DFT results

Within DFT-HSE06, interstitial Ar in hafnon (hafnium silicate) (remark: the guest may have taken a host atom's site) is found to have a d_min(Ar–Hf), q = +2 of 2.49 Å.